{"compound": "Sr2Ga3", "space_group": "Cmcm", "system": "neutral vacancy on the Ga sublattice (site 2 of 3), 50-atom supercell", "method": "DFT (r2SCAN)", "density of states within about 0.4 eV of the Fermi level [states/eV per atom]": 0.528}
{"compound": "L12 TiPt3", "space_group": "Pm-3m", "system": "Li replacing Pt, substituted fraction x = 1/24", "method": "optB88-vdW", "density of states within about 0.4 eV of the Fermi level [states/eV per atom]": 0.861}
{"compound": "CoCu5Sn6", "space_group": "R-3", "system": "Mn replacing Cu (site 1 of 3), substituted fraction x = 1/20", "method": "GAM", "density of states within about 0.4 eV of the Fermi level [states/eV per atom]": 0.458, "largest spin moment on one atom [μB]": 3.523}
{"compound": "Mg3Au2In", "space_group": "Pmc21", "system": "neutral vacancy on the Au sublattice (next to 1 In and 8 Mg), 24-atom supercell", "method": "HISS", "remark": "doubtful", "density of states within about 0.4 eV of the Fermi level [states/eV per atom]": 0.258}
{"compound": "Au2CuSn3", "space_group": "Cmcm", "system": "Pt replacing Au, doped with 25% platinum", "method": "DFT (PBEsol)", "density of states within about 0.4 eV of the Fermi level [states/eV per atom]": 0.380}
{"compound": "Ag5Al3", "space_group": "C2/m", "system": "neutral vacancy on the Ag sublattice (site 2 of 3), 24-atom supercell", "method": "hybrid DFT (HSE06)", "density of states within about 0.4 eV of the Fermi level [states/eV per atom]": 0.220}
{"compound": "Ti5Se4", "space_group": "I4/m", "system": "S substituting for Se, 1 in 12", "method": "DFT (PBEsol)", "density of states within about 0.4 eV of the Fermi level [states/eV per atom]": 0.740}
{"compound": "TiPd6Ni", "space_group": "P4/mmm", "method": "BEEF-vdW", "density of states within about 0.4 eV of the Fermi level [states/eV per atom]": 1.280}
{"compound": "Zn15In", "space_group": "P-6m2", "method": "SG4", "density of states within about 0.4 eV of the Fermi level [states/eV per atom]": 0.216}
{"compound": "V3P", "space_group": "Pm-3n", "method": "DFT (LDA)", "density of states within about 0.4 eV of the Fermi level [states/eV per atom]": 0.822}
{"compound": "TiAuIn2", "space_group": "P4/mmm", "system": "Ag replacing In, substituted fraction x = 1/16", "method": "r2SCAN+SOC", "density of states within about 0.4 eV of the Fermi level [states/eV per atom]": 0.560}
{"compound": "YRu2Ga2C", "space_group": "P4/mmm", "method": "DFT (r2SCAN)", "density of states within about 0.4 eV of the Fermi level [states/eV per atom]": 0.419}
{"compound": "Sc3CuZnCd2Si2", "space_group": "Amm2", "method": "DFT (r2SCAN)", "density of states within about 0.4 eV of the Fermi level [states/eV per atom]": 0.333, "energy of mixing from Sc3CuZn3Si2 and Sc3CuCd3Si2 in the P-62m structure [meV/atom]": 4.281}
{"compound": "ScPt2Zn", "space_group": "I4/mmm", "system": "neutral vacancy on the Zn sublattice, 32-atom supercell", "method": "hybrid DFT (HSE06)", "density of states within about 0.4 eV of the Fermi level [states/eV per atom]": 0.243}
{"compound": "Pt7In", "space_group": "Fm-3m", "system": "Pb substituting for In, 1 in 4", "method": "rev-vdW-DF2", "density of states within about 0.4 eV of the Fermi level [states/eV per atom]": 1.039}
{"compound": "CaLa2Cu2Al7", "space_group": "C2/m", "method": "DFT (r2SCAN)", "density of states within about 0.4 eV of the Fermi level [states/eV per atom]": 0.391}
{"compound": "Ru4IrNiAl6", "space_group": "P4mm", "method": "HSEsol", "density of states within about 0.4 eV of the Fermi level [states/eV per atom]": 0.384}
{"compound": "InGa3N2As2", "space_group": "Cmm2", "method": "WC", "density of states within about 0.4 eV of the Fermi level [states/eV per atom]": 0.132}
{"compound": "CaRh4P3", "space_group": "P4/mmm", "system": "neutral vacancy on the Rh sublattice, 32-atom supercell", "method": "optB88-vdW", "density of states within about 0.4 eV of the Fermi level [states/eV per atom]": 0.392}
{"compound": "ordered Mg0.25Zn0.75Cu", "space_group": "P4/mmm", "system": "neutral vacancy on the Zn sublattice (site 2 of 3), 32-atom supercell", "method": "BEEF-vdW", "density of states within about 0.4 eV of the Fermi level [states/eV per atom]": 0.267}
{"compound": "Y2AuZn7", "space_group": "C222", "system": "In replacing Zn (site 2 of 5), substituted fraction x = 1/21", "method": "r2SCAN+rVV10", "density of states within about 0.4 eV of the Fermi level [states/eV per atom]": 0.480}
{"compound": "Sr2Rh5Ge4", "space_group": "Fmmm", "system": "neutral Ge-on-Rh antisite (site 3 of 3), 33-atom cell", "method": "OFR2", "density of states within about 0.4 eV of the Fermi level [states/eV per atom]": 0.406}
{"compound": "Ta5GaB2", "space_group": "Fmmm", "method": "DFT (LDA)", "density of states within about 0.4 eV of the Fermi level [states/eV per atom]": 0.474}
{"compound": "Sc4TaS2", "space_group": "Cmcm", "method": "vdW-DF-cx", "density of states within about 0.4 eV of the Fermi level [states/eV per atom]": 0.903}
{"compound": "CaAuCu4", "space_group": "F-43m", "system": "neutral Ca-on-Au antisite defect, 24-atom supercell", "method": "DFT (PBEsol)", "density of states within about 0.4 eV of the Fermi level [states/eV per atom]": 0.425}
{"compound": "CaMgSn6", "space_group": "P4/mmm", "system": "neutral Ca-on-Mg antisite defect, 32-atom supercell", "method": "HSEsol", "density of states within about 0.4 eV of the Fermi level [states/eV per atom]": 0.379}
{"compound": "HfAuCu4", "space_group": "F-43m", "method": "SCAN+rVV10", "density of states within about 0.4 eV of the Fermi level [states/eV per atom]": 0.418}
{"compound": "La3Cu4P4", "space_group": "Immm", "system": "neutral vacancy on the La sublattice (14-fold site), 33-atom supercell", "method": "HISS", "density of states within about 0.4 eV of the Fermi level [states/eV per atom]": 0.207}
{"compound": "AuCuSi2", "space_group": "P2/m", "system": "neutral Si-on-Au antisite defect, 32-atom supercell", "method": "DFT (r2SCAN)", "density of states within about 0.4 eV of the Fermi level [states/eV per atom]": 0.227}
{"compound": "Ca6Pt5Au", "space_group": "Immm", "method": "DFT (PBEsol)", "density of states within about 0.4 eV of the Fermi level [states/eV per atom]": 0.240}
{"compound": "NbMo2ReS8", "space_group": "Pmm2", "method": "rVV10", "density of states within about 0.4 eV of the Fermi level [states/eV per atom]": 0.434}
{"compound": "TiCo6Al5", "space_group": "Cmmm", "system": "neutral Al-on-Co antisite defect (next to 7 Al and 1 Ti), 36-atom supercell", "method": "r2SCAN+rVV10", "remark": "doubtful: the cells may be in different spin or electronic states, so their differences needn't come from the stated change", "density of states within about 0.4 eV of the Fermi level [states/eV per atom]": 0.390}